Formula & Case & Functional & Remark & Dopant-induced mean bond-vector change of cation layer 7 (layers counted from the face near the dopants) [angstrom] \\
\hline
a free-standing (100) film of 7 cation layers cut from rock salt (Fm-3m) MgO & 3×3 cell, bare, doped with 1 Sr for Mg per 79 Å² cell, dopants in the second cation layer & r2SCAN+rVV10 & not checked against measurements & 0.00 \\